hybrid DFT (HSE06) gives K3Cu3Se2S [Pmmn] a calculated direct gap Eg^dir of 1.67 eV.

DFT (r2SCAN) gives AcAlGe [Imma] a theoretical density of 6.81 g/cc, a cohesive energy Ec of 4.32 eV atom⁻¹ and a N(EF) of 0.267 per eV per atom.

VASP (PBEsol with hybrid band edges) predicts that ZnTe (Sb doping 10^16.9/cm³, Cl doping 10^17/cm³, growth temp. 400°C, anion share 0.3) (remark: in holes, at the solubility limit) has a log10 of the doping limit in cm⁻³ of 14.46.

DFT (r2SCAN) gives Li2Al3TaO8 [R-3m] a K0 of 152 GPa.

r2SCAN+rVV10 gives BaZn2Cl6 [P-31m] a theoretical density of 3.41 g/cc, an E_hull (compound itself excluded from the hull) of 65 meV atom⁻¹ and a cohesive energy Ec of 3.39 eV atom⁻¹.

hybrid DFT (HSE06) gives SrBe3O4 [P-62c] a calculated Eg of 5.72 eV.

DFT (r2SCAN) predicts that CsPt2Au [R-3m] has an enthalpy of formation of -0.22 eV atom⁻¹.

r2SCAN+rVV10 gives a (10-3) slab of Ca3La8N9H2 [C2/m] a surface energy γ of 0.89 J/m².